Calculated properties

Compound	Space group	Case	Theory	Remark	Result
otherwise H-terminated Si(001)-(2×1) with nonrebonded SB steps	-	reaction GaCl3(g) → GaCl2* + Cl* (dissociative adsorption) at two neighbouring atoms of a step's edge (bare Si and bare Si), 4.73 nm² supercell	r2SCAN+rVV10	this method missed its lab check on barriers; a barrierless path may exist; a higher saddle may lie on the way; a spin crossing wasn't calculated; the saddle covers only a later part of the step	activation barrier (from the start of the path) 0.01 eV; transition-state energy (relative to the separated reactants) -2.43 eV; reverse barrier 0.45 eV; overall barrier (largest rise from any state to a later one) 0.01 eV
titanium disilicide	Fddd, No. 70	Mn incorporated on the Si sublattice (Mn_Si), a < b < c	GGA-PBEsol	-	local magnetic moment of the Mn defect atom along the cell's 2.54 μB
180°-twisted PtSe2 bilayer with AbC CbA stacking	-	with -2% biaxial strain applied, stacking notation starts at the bottom, capitals mark anions	r2SCAN+rVV10	not checked against measurements	energy relative to AbC AcB stacking 93.90 meV per unit cell; interlayer spacing between the facing atomic planes 3.861 Å
Si-N cleavage by F⁻(aq) + NH4⁺(aq) in Si(NHSiH3)2(OH)-NHSiH3 (SiN cluster model)	-	associative reaction path, 1 M etchant as a preformed complex, 3 added explicit waters	B3LYP-D4/C-PCM	this method missed its lab check; a lower path may exist; ωB97M-V's Si-N barriers are far below those from measured etch rates	Gibbs energy rise at 25 °C (between the two points that set ωB97M-V's barrier) 91.3 kJ/mol
gaseous SnF3Br⁻	-	doublet, anion of: bromotrifluorotin	ωB97X-D3(BJ)	-	shortest Sn-F distance (center to ligand) 1.953 Å; longest Sn-F distance (center to ligand) 1.996 Å; Sn-Br distance 2.691 Å; smallest Br-Sn-F angle 99 degrees; largest Br-Sn-F angle 157 degrees; smallest F-Sn-F angle 96 degrees
SiF2I(ads) → SiF2(ads) + I(ads) on Si-terminated RhSi(011) (MnP type, axes b < a < c)	-	-	optB88-vdW//rev-vdW-DF2	the same calculation in rev-vdW-DF2 missed its lab check; the saddle has no imaginary mode on a rigid slab	activation barrier from the adsorbed reactant 0.01 eV
Rh on Zr(0001) in pseudomorphic registry	-	-	rev-vdW-DF2	the same calculation in r2SCAN+rVV10 missed its lab check on wetting	energy per atom to add monolayer 1 from the unstrained bulk metal (negative if it wets) -0.67 eV; energy per atom to add monolayer 2 from the unstrained bulk metal 1.41 eV; energy per atom to add monolayer 3 from the unstrained bulk metal 0.44 eV; change in surface energy from the first monolayer, against the bulk metal -1.21 J/m²; binding energy per atom of the first monolayer against free atoms (positive if bound) 6.78 eV; energy per atom to bury the first monolayer under the substrate's top layer -0.20 eV
a-Hf2Si2O5N2	-	reaction Si-O + H2O → Si-OH + H-O of one molecule with one Si-O bond, one bond chosen as representative, 1.59 Å long, coordination 3 O + 1 N at the attacked Si and 2 Si at the leaving O, angle at that O 171°	rev-vdW-DF2 on r2SCAN+rVV10 geometries	the same calculation in r2SCAN+rVV10 missed its lab check on reaction energies; a learned potential made the glass; other bonds change too; the search is unsure in glasses with a metal; the attacked bond doesn't fully break	reaction energy (from the free gas and the empty glass, negative if favourable) 0.74 eV
GaAs (space group F-43m) doped with 3.4×10²⁰ cm⁻³ C occupying 1.56% of the As sublattice	-	regularly spaced neutral dopants, constrained to the pristine r2SCAN cell, no SO coupling	TASK on r2SCAN geometries	the same calculation in HSE06 missed its lab check	computed change in the band gap on doping (between the host-like band edges) -0.109 eV
monoclinic (P21/c) ZrO2 with Pb on 9.38% of the cation sites and compensating vacancies on 4.69% of the O sites	-	stress-free, one quasi-random Zr29Pb3O61 cell	r2SCAN+rVV10	not checked against measurements	mean optical permittivity 5.12
Al-doped 180° (110) domain wall (Al on the Hf site) in the polar orthorhombic Pca2_1 phase of Hf0.5Zr0.5O2	-	with the tetragonal pattern reversed and the polar layers in register, cations ordered in planes that alternate along c, charge -1, defect at (0, 0, 0) of the non-polar parent's cell, one defect per 74 Å² of wall, wall moving with oxygen crossing the cation plane	PBEsol on r2SCAN+rVV10 geometries	not checked against measurements; depends on the cell's width	barrier for the same area of wall without the defect 0.256 eV
the reaction IrCl(CO)3* + Si* → Ir(CO)3* + SiCl* on Si-terminated IrSi(011) (axes b < a < c)	-	-	RPBE//rev-vdW-DF2	-	activation barrier from the separately adsorbed reactants 0.82 eV
a single Ni adatom at an A step (with a square microfacet) of Ru(0001)	-	-	r2SCAN+rVV10	this method missed its lab check on barriers; the program warned about an electronic state; the slab's magnetism may be an artefact	barrier for descending the step by a hop, from its upper edge 0.628 eV; Ehrlich-Schwoebel barrier by a hop (descent saddle less terrace saddle) 0.449 eV
gaseous Ru(acnac)2	-	acnac: 4-methylamino-3-penten-2-onato	r2SCAN-D4//PBE0-D3(BJ)	-	energy of the singlet relative to the triplet 27.2 kJ/mol
unimolecular decomposition ZrF2Cl2⁻ → F + ZrFCl2⁻ in vacuum	-	-	ωB97M-V//ωB97X-D3(BJ)	not checked against measurements; a ground state's spin is unsure	dissociation energy at 0 K 6.44 eV
Si2N2O	Cmc21	B on Si's site, charge -1	r2SCAN meta-GGA	such values missed their lab check; the frozen core may make Si's shifts 10 to 20% too large	initial-state Si 2p binding-energy shift from the perfect crystal (one atom 2.8 Å from the defect's centre) -0.87 eV; initial-state Si 2p binding-energy shift from the perfect crystal (mean over 4 atoms 2.9 Å from the defect's centre) -0.83 eV; initial-state Si 2p binding-energy shift from the perfect crystal (one atom 3.0 Å from the defect's centre, the lower in value of 2 sorts there) -0.83 eV; initial-state Si 2p binding-energy shift from the perfect crystal (one atom 3.0 Å from the defect's centre, the higher in value of 2 sorts there) -0.71 eV
exchange reaction Nb(CH3O)5(g) + SiH2Cl2(g) → Nb(CH3O)4Cl(g) + SiH2ClOCH3(g)	-	-	PBE0-D3(BJ)//ωB97X-D3(BJ)	not checked against measurements; a lower saddle may exist	transition-state enthalpy at 298 K (relative to the separated reactants, singlet path, step 1 of 2) -15.1 kJ/mol
amorphous MoO3, OH coverage 4.1 nm⁻² (native MoOx model)	-	reaction C2H5O* → C2H4O + H* at a full inhibitor layer of ethanol (bound by EtOH + OH* → C2H5O* + H2O; 3.4 per nm²), surface cell area 1.46 nm²	rev-vdW-DF2//r2SCAN+rVV10	r2SCAN+rVV10 missed its lab check on layers' densities and losses; from a constrained structure, not a true saddle; one patch of a glass that a learned potential made	activation barrier 1.07 eV
amorphous Si3N4 surface with 4.3 NH2 nm⁻² and 4.3 NH nm⁻²	-	reaction N-H* + HfCl4 → N-HfCl3* + HCl at a full inhibitor layer of pivalic acid (bound by tBuCOOH + NH2* → C5H9O2* + NH3; 3.4 per nm²), surface cell area 1.16 nm²	HSE06-D3(BJ)//r2SCAN+rVV10	not checked against measurements; from a constrained structure, not a true saddle; its edge-sharing tetrahedra may be unusually reactive; one patch of a glass that a learned potential made; the slab has a lower form	transition-state energy (relative to the separated reactants) 3.07 eV; activation barrier (from the adsorbed state) 3.52 eV; shift of the transition-state energy by the inhibitor (inhibited less uninhibited surface, each at its best site) 4.57 eV
amorphous Ga2O3	-	O atom (bonded to 3 Ga; 3.95 Å from the defect) at interstitial H (charge -1; as a hydroxyl; nearest metals Ga at 2.4 Å, Ga at 2.7 Å, Ga at 3.6 Å, Ga at 3.7 Å and Ga at 3.7 Å)	HSE06 on r2SCAN geometries	such values missed their lab check; a learned potential made the glass; metals trap two of the electrons, and in HSE06 such forms are almost never as stable as charge +1	quadrupole coupling C_Q of ¹⁷O 6.11 MHz
α-quartz SiO2	P3221	vacancy of Si, net spin 1 μB at charge -3 and 0 μB at charge -4, in a metastable form at charge -3	HISS	an unsure charge correction; such values missed their lab check	effective phonon energy (charge -3, along the -3/-4 configuration coordinate) 42 meV; relaxation energy (charge -4, from the geometry of charge -3) 1.40 eV; Huang Rhys factor (charge -4, from the geometry of charge -3) 25; effective phonon energy (charge -4, along the -3/-4 configuration coordinate) 47 meV; emission width at 0 K (electron capture at charge -3) 0.70 eV
W at the Σ19 (116) symmetric tilt grain boundary about [1-10] in bcc Mo	-	solute coverage of one atom per 0.61 nm²	GGA-PBEsol	only its sign in r2SCAN was checked against measurements	Rice-Wang change in the work of separation per solute atom (negative if embrittling) (solute at its most stable site on either fracture surface) 0.00 eV
non-crystalline Al2O3 with 7.2 surface OH groups per square nanometer	-	reaction C3H9Si* + H2 → C3H10Si + H* at a full inhibitor layer of hexamethyldisilazane (bound by SiMe3(NHSiMe3) + H* → SiC3H9* + SiC3H11N; 2.7 per nm²), 10 Pa gas pressure, 1.11 nm² cell	transition-state theory on ωB97M-V//r2SCAN+rVV10	r2SCAN+rVV10 missed its lab check on layers' densities and losses; one patch of a glass that a learned potential made; the slab has a lower form; with estimated vibrations	log10 of the rate constant of the reaction from the adsorbed state in s⁻¹ (250 °C) -12.0
*CH3 → *CH2 + *H on the Al/Sc-terminated Al3Sc(111) facet	-	-	harmonic transition-state theory on optB88-vdW//rev-vdW-DF2	the same calculation in rev-vdW-DF2 missed its lab check on barriers	log10 of the forward rate constant in s⁻¹ (200 °C) 3.2; log10 of the forward rate constant in s⁻¹ (300 °C) 4.9; log10 of the forward rate constant in s⁻¹ (400 °C) 6.1; log10 of the backward rate constant in s⁻¹ (300 °C, per site at unit coverages) 1.5
ZnO (P63mc) with Sr on 2.78% of the Zn sites (1.2×10²¹ cm⁻³)	-	periodic array of neutral dopants, at the undoped r2SCAN lattice, no spin-orbit coupling	LAK on r2SCAN geometries	not checked against measurements	shift of the valence band edge on doping (aligned at the host's cores) 0.015 eV; spectral weight kept by the valence band edge 93 %; share of the valence band edge on Sr 0.2 %; shift of the conduction band edge on doping (aligned at the host's cores) 0.091 eV; spectral weight kept by the conduction band edge 95 %; share of the conduction band edge on Sr 0.7 %
TaN(10-11) surface reaction Ta(NH2)Cl* → Ta(NH2)* + Cl* (ε phase, N-terminated slab)	-	-	optB88-vdW//rev-vdW-DF2	the same calculation in rev-vdW-DF2 missed its lab check	activation barrier from the adsorbed reactant 0.62 eV
gaseous GeEt	-	-	PBE0-D3(BJ)	-	dipole moment 0.91 D; HOMO energy -4.78 eV; computed HOMO-LUMO gap 2.13 eV; zero-point energy 164.5 kJ/mol; standard entropy at 298 K 305 J/(mol K); harmonic wavenumber of the strongest infrared band 3031 cm-1
Al3Ni	Pnma	stoichiometric crystal	PBEsol + transition-state theory with r2SCAN vibrations	the same calculation in r2SCAN missed its lab check on diffusion in compounds; leaves out a mechanism that could be faster; a lower path may exist	Arrhenius activation energy at 300 °C of the net-transport (not tracer) diffusivity of Al (along b) 2.13 eV; log10 of the net-transport (not tracer) diffusivity of Al in cm²/s at 100 °C (along b) -29.9; log10 of the net-transport (not tracer) diffusivity of Al in cm²/s at 300 °C (along b) -19.9; log10 of the net-transport (not tracer) diffusivity of Al in cm²/s at 400 °C (along b) -17.2
bare MgO(100) surface	-	C atom (bonded to 3 H and C; one of 2 alike) of intact adsorbed ZnEt2, coverage 0.71 × 10¹⁴ cm⁻²	HSE06 ΔSCF on r2SCAN+rVV10 geometries	not checked against measurements	core-level C 1s binding-energy shift (relative to C bonded to 3 H and C in gaseous ZnEt2) -1.34 eV
gaseous NbOF2⁺	-	singlet, cation of: difluorooxoniobium	ωB97X-D3(BJ)	-	Nb-O distance 1.642 Å; Nb-F distance (center to ligand) 1.811 Å; F-Nb-F angle 114 degrees; F-Nb-O angle 107 degrees
bare W(110) slab	-	reaction [C2H5O]* + MoCl5 → Cl* + [C2H5O]MoCl4 at a full inhibitor layer of ethanol (bound by EtOH → C2H5O* + ½ H2; 6.7 per nm²), surface cell area 1.48 nm²	rev-vdW-DF2//r2SCAN+rVV10	not checked against measurements; other bonds change too; the separated products may be too high	reaction energy (from the separated reactants to the separated products) -0.53 eV
*SiH2OCH3 → *CH3O + *SiH2 on the Si-terminated (10-12) facet of NbSi2	-	-	harmonic transition-state theory on RPBE//rev-vdW-DF2	-	log10 of the backward rate constant in s⁻¹ (300 °C, per site at unit coverages) 8.0